Simulation summary

| Crystal | Space group | Case | Theory | Result |
|---|---|---|---|---|
| NbPt5Zn2 | I4/mmm | ε_biax = -2% in the (001) plane | PBEsol | volume 14.5 Å³ per atom |
| Rh21PdPt2 | Immm | - | SevenNet-l3i5 (machine-learned potential) | bulk modulus 258 GPa |
| TaNbZn6 | P4/mmm | - | HSE12s | theoretical band gap 0.00 eV |
| Ca2CdSeO6 | Fm-3m | - | BEEF-vdW | volume 12.9 Å³ per atom |